C on O's site in RbYO2 (R-3m) (in the growth that favours it most) was studied in r2SCAN with HSE06 band edges (remark: further charges may be stable), where its formation energy E_f of the defect with charge +3 for a Fermi level at the top of the valence band equals -1.12 eV.
Within r2SCAN + SOC, MgFeGa (P4/nmm) is found to have a magneto-crystalline anisotropy energy density K_MCA of -0.49 MJ/m³ and an anisotropy energy E_ani of -0.15 meV per magnetic atom.
Electrons in TaMnFeGe (F-43m) was studied in HSE06 + SOC, where its S (600 K, doping 1e+18 cm⁻³) equals -532 μV K⁻¹, its S (600 K, doping 1e+19 cm⁻³) equals -335 μV K⁻¹, its S (600 K, doping 1e+20 cm⁻³) equals -154 μV K⁻¹ and its S (600 K, doping 1e+21 cm⁻³) equals -34 μV K⁻¹.
LaCu2PuO2Se2 (P4mm) was studied in r²SCAN, where its first-neighbor distance r(Pu–O) equals 2.33 Å, its first-neighbor distance r(La–O) equals 2.38 Å and its first-neighbor distance r(Cu–Se) equals 2.49 Å.
Within SCAN, lithium fluoride (Fm-3m) is found to have a G (polycrystalline average) of 58.9 GPa, a Young's modulus (isotropic average) of 142 GPa, a Poisson's ratio (polycrystalline average) of 0.203, an elastic constant C11 of 143 GPa, an elastic constant C12 of 47.8 GPa and an elastic constant C13 of 47.8 GPa. In experiments on LiF (Fm-3m), the shear modulus is 48 GPa (cubic, polycrystal, 293 K, isotropic average from single-crystal data), the Young's modulus is 110 GPa, the Poisson's ratio is 0.225, the C11 is 114 GPa (single crystal, 298 K, adiabatic) and the C12 is 47.67 GPa (NaCl type, single crystal, 298 K, adiabatic).
Within r²SCAN, Ca5Au4 (P21/c) is found to have a ħω of the lowest plasmon of 8.95 eV and a spectral extent of optical hyperbolicity of 0.00 eV.
Within r²SCAN, La2AlSi (P21/m) is found to have a mean Bader charge on lanthanum atoms of 1.22 e, a mean Bader charge on aluminum atoms of -0.28 e and a mean Bader charge on silicon atoms of -2.15 e.
P2/c Lu2WO6(001) on F-43m AlSb(110) was studied in r2SCAN+rVV10, where its work of separation per unit area equals 1.00 J m-2.
NbCoAl2 (P4/mmm) was studied in r2SCAN + SOC, where its magneto-crystalline anisotropy energy density K_MCA equals -0.083 MJ/m³ and its anisotropy energy E_ani equals -0.029 meV per magnetic atom.
Mn on Mg's site in Li2MgBr4 (Cmmm) (in the growth that favours it most) was studied in r2SCAN with HSE06 band edges, where its energy of defect formation with the Fermi level at the gap centre equals 0.01 eV.
Within r²SCAN, Nb2Mn3Ru (C2) is found to have a worst-axis resistivity scaling figure of merit ρ_0 × λ of 27.0 ×10⁻¹⁶ Ω m².
Within r²SCAN, a neutral Pd vacancy in AgPdF6 (P-1) (Pd-rich) is found to have an E_f (unrelaxed) of 10.27 eV.